Q: What does DFT (r2SCAN) give for Zr9Mo4Ni (P63/mmc)?
A: The electron occupation of the 4d subshell per zirconium atom is 3.0, the band center ε_4d − EF of occupied Zr states is -1.59 eV, the electron occupation of the 4d subshell per molybdenum atom is 5.3, the band center ε_4d − EF of occupied Mo states is -2.04 eV, the electron occupation of the 3d subshell per nickel atom is 8.8 and the band center ε_3d − EF of occupied Ni states is -2.55 eV.

Q: What does r2SCAN+U+rVV10 give for WOCl3 (P42/mnm)?
A: The electron mass parallel to the c-axis is 0.50 m_e.

Task: estimate the DFT (r2SCAN) result for Ba2CaGa (P4/mmm).
Answer: stiffness matrix element C11 34.1 GPa, stiffness matrix element C12 9.2 GPa, stiffness matrix element C13 11.2 GPa, stiffness matrix element C33 20.4 GPa, stiffness matrix element C44 12.8 GPa and stiffness matrix element C66 13.6 GPa

Task: estimate the DFT (r2SCAN) result for Pd8Al2Sb (Imm2).
Answer: DOS(EF) (with SOC) 0.42 per eV per atom